Calculated properties

aqueous conversion of [Pb(C2O4)(OH)(H2O)]⁻ (distorted seesaw, singlet, ligand bound by 2 carboxyl O) to [Pb(C2O4)(OH)]⁻ (trigonal pyramidal, singlet, ligand bound by 2 carboxyl O), balanced by liquid water; ligand, in any protonation state: oxalate by LC-ωPBE-D3(BJ)/SMD//B3LYP-D4 with no outer waters (remark: not checked against measurements) => standard Gibbs energy change at 25 °C -11.8 kJ/mol
gas-phase dissociative ionization e⁻ + TiCl(NMe2)2 → TiCl(NMe2) + NMe2⁺ (rearranged) + 2 e⁻ by ωB97M-V//ωB97X-D3(BJ) (remark: not checked against measurements) => thermochemical threshold energy at 0 K 9.22 eV
isolated Mn adatom at the B-type step (triangular microfacet) on Ru(0001) by RPBE (remark: the same calculation in r2SCAN+rVV10 missed its lab check on metal adatoms) => adsorption energy at the step's foot, from the free atom (negative if bound) -3.432 eV
PtAl<sub>2</sub> in Fm-3m, cobalt impurity atoms dissolved, rich limits set by the pure elements or spontaneous vacancies, ignoring other compounds by RPBE on r2SCAN geometries (remark: the same calculation in r2SCAN missed its lab check) => equilibrium activation energy of diffusion by Al vacancies, from its most stable site (Pt-rich) 1.66 eV, equilibrium activation energy of diffusion by Al vacancies, from its most stable site (Al-rich) 5.37 eV
bare Co(0001), intact adsorbed CF3COOH, coverage 1.19 per nm² by r2SCAN on r2SCAN+rVV10 geometries => work function with the adsorbate 4.91 eV
cubic BAs in F-43m, interstitial P, charge +1 by hybrid DFT (HSE06) (remark: from a small supercell, whose images affect the defect strongly) => on-site force constant of P (softest direction) 12.0 eV/Å², on-site force constant of P (intermediate direction) 20.6 eV/Å², on-site force constant of P (stiffest direction) 29.2 eV/Å²
the aqueous conversion of [Cd(C2O4)(OH)(H2O)2]⁻ (distorted trigonal bipyramidal, singlet, ligand bound by 2 carboxyl O) to [Cd(C2O4)(OH)(H2O)]⁻ (tetrahedral, singlet, ligand bound by 2 carboxyl O), balanced by liquid water; ligand, in any protonation state: oxalate by r2SCAN-D4/SMD//B3LYP-D4 with no outer waters (remark: not checked against measurements) => standard Gibbs energy change at 25 °C 4.6 kJ/mol
gaseous B(allyl)Me2, name: (allyl)dimethylborane by binary-encounter-Bethe (BEB) theory on G0W0 levels//ωB97X-D3(BJ) (remark: this method missed its lab check) => peak total electron-impact ionization cross section 16.7 Å²